Within DFT (r2SCAN), the (110) surface of PtCuAu6 in Fm-3m is found to have a work function of 5.10 eV. TaRhGe in Pnma was studied in DFT (r2SCAN), where its ρ equals 12.95 g/cc, its decomposition energy (negative if stable) equals 27 meV atom⁻¹, its cohesion energy equals 6.35 eV/atom and its N(EF) equals 0.17 per eV per atom. Within the study of a defect (r2SCAN, against HSE06's band edges), Mg_{Sc} in BiScO4 in P2/c is found to have a formation energy of the dopant with the Fermi level at midgap of 1.04 eV. Within DFT (r2SCAN), Sr2Ni2GeP in Cmc21 is found to have a bulk elastic modulus of 71 GPa. Hf3BO(101) in Pnma was studied in DFT (r2SCAN), where its work function equals 3.47 eV. Within optB86b-vdW, Na6BiNb5F36 in P1 is found to have a magnetization M of 0.00 Bohr magnetons per atom. Within DFT (r2SCAN), Sc4Hf3O12 in P-1 is found to have a cell volume per atom of 11.8 Å3/atom. Within DFT (r2SCAN), BaP10 in Cmc2_1 is found to have a cell volume per atom of 23.0 Å3/atom. Within DFT (r2SCAN), Y3TaO7 in C2221 is found to have an electron polaron level below the CBM of 2.05 eV and an electron self-trapping energy of 0.84 eV. Pt2AlGe(100) in P2_1/c (slab: large) was studied in the study of adsorption in BEEF-vdW (on RPBE's structures), where its BEEF-vdW ensemble uncertainty in the H adsorption energy equals 0.05 eV, its BEEF-vdW uncertainty in the adsorption energy of CO equals 0.14 eV and its BEEF-vdW ensemble spread of the difference between the H* and CO* binding energies equals 0.13 eV. K2BeS2 in Ibam was studied in hybrid DFT (HSE06), where its computed Eg^dir equals 4.52 eV. Within HSE06, as a correction to r2SCAN+rVV10, TlNbO3(100) in P2_1/c (against: water) is found to have an ionisation energy calculated with HSE06 of 5.33 eV and a HSE06 electron affinity of 2.10 eV.